formula	space group	theory	B0 [GPa]
GeLi2MgTe4	I-42m, no. 121	r²SCAN	28
Fe3GaSi2	P-3m1, no. 164	GGA-PBEsol	245
PbS2	I4/mcm, no. 140	r2SCAN+rVV10	61
Hf15Ir16La8Pt	P-4m2, no. 115	r²SCAN	138
SrAl2SiO3N2	P212121	r²SCAN	131
As2C2TiV3	P3m1, no. 156	GGA-PBEsol	212
CaCu5-type Ni5Th	-	r²SCAN	173
Cd2Zn	Fm-3m, no. 225	r²SCAN	56
Ga12In8La11O48Zr	F222, no. 22	r²SCAN	150
As2BaCuO7	P21/c, no. 14	r²SCAN	56
LiN3Ti2	Immm, no. 71	r²SCAN	218
MoO6Sc2	P42/mnm, no. 136	r2SCAN+rVV10	201
YTaC2	R-3m	r2SCAN+rVV10	225
InO6Sc3	R-3, no. 148	r²SCAN	177
Hf2NbPb	P4/mmm	r²SCAN	121
AgSb3	R-3m, no. 166	r2SCAN+rVV10	70
α-CN2Sr	Pnma, no. 62	r²SCAN	57
Mo2SeTe3	P21/m, no. 11	r2SCAN+rVV10	41
Mg2Ni2Ta2O9	P-3c1	r2SCAN+U+rVV10	184
A15 SbV3	Pm-3n, no. 223	r²SCAN	188
Se36SnW17	P-6m2, no. 187	r2SCAN+rVV10	50
monoclinic ScOF	P21/c	r2SCAN+rVV10	158
FePuSi2	P21/m, no. 11	r²SCAN	119
AuInZr6	Pm-3, no. 200	r²SCAN	112